Crystal; System; Theory; Remark; Result
amorphous-phase InGaZnO4; "In atom (neighbours O at 2.03, 2.13, 2.17 and 2.21 Å; H at 1.78 Å; nearest metal Zn at 3.01 Å; 1.78 Å from the defect) at an O vacancy holding one H (charge +1; as H on metal; the missing O was bonded to 3 In; nearest metals In at 2.0 Å, In at 2.1 Å, In at 2.3 Å, Zn at 3.1 Å and In at 3.1 Å)"; DFT-r2SCAN; "such values missed their lab check, which had only other elements; a learned potential made the glass"; "nuclear quadrupole interaction constant C_Q(¹¹⁵In) 397 MHz; η (EFG) 0.82"
amorphous In-Ga-Zn-O (In:Ga:Zn = 4:2:3); "In atom (bonded to 5 O; 3.17 Å from the defect) at interstitial H (charge +1; as a hydroxyl; nearest metals Zn at 2.3 Å, Zn at 2.4 Å, Zn at 2.8 Å, In at 2.9 Å and Zn at 2.9 Å)"; HSE06 on r²SCAN geometries; "such values missed their lab check, which had only other elements; a learned potential made the glass"; nuclear quadrupole interaction constant C_Q(¹¹⁵In) 246 MHz
amorphous In-Ga-Zn-O (In:Ga:Zn = 3:1:2); In atom (bonded to 7 O at 2.14 to 2.43 Å), pristine, quenched model 6; DFT-r2SCAN; "such values missed their lab check, which had only other elements; a learned potential made the glass"; "nuclear quadrupole interaction constant C_Q(¹¹⁵In) -122 MHz; η (EFG) 0.66"
amorphous In-Ga-Zn-O (In:Ga:Zn = 3:2:1); In atom (bonded to 6 O at 2.05 to 2.27 Å), pristine, quenched model 1; r²SCAN with semicore states; "such values missed their lab check, which had only other elements; a learned potential made the glass"; nuclear quadrupole interaction constant C_Q(¹¹⁵In) 224 MHz